Calculated properties

- amorphous Si2N2O with 1.7 NH2, 3.4 OH and 3.4 NH per nm², O atom (in O2; bonded to O; accepting an H bond from N) of reacted O3 (split into O2 (on Si) and H2NO (with NH2 from the slab, with no bond to the surface)), coverage 0.85 per nm²: r²SCAN on r²SCAN+rVV10 geometries (remark: one small patch, and a learned potential made the glass; the surface is metastable, as it has a lower form; other products may be lower) O Bader charge (ground state) -0.28 e
- adatom-reconstructed clean Si(111)-2×2, reaction Si4H10(g) → Si2H5* + Si2H5* (dissociative adsorption; Si2H5 goes to the Si rest atom and Si2H5 to the Si adatom) at an adatom and the nearest rest atom (bare Si and bare Si), 1.54 nm² cell: r²SCAN+rVV10 (remark: this method missed its lab check on barriers) E$_a$ (relative to the adsorbed state) 0.33 eV, apparent activation energy (TS relative to the separated reactants) -0.18 eV, barrier for the reverse reaction 2.21 eV, overall reaction barrier, maximum energy rise from any state to a subsequent state 0.33 eV